DFT results

Nb2VMo (Fm-3m), neutral point defect Mo_V, 32-atom host supercell
functional: r2SCAN meta-GGA
density of electronic states g(E) within roughly 0.4 eV on either side of the Fermi level: 1.136 states/eV per atom

Mg3AgIn12 (P4/mmm), neutral point defect v_In (site 3 of 5), 32-atom host supercell
functional: DFT (PBEsol)
density of electronic states g(E) within roughly 0.4 eV on either side of the Fermi level: 0.436 states/eV per atom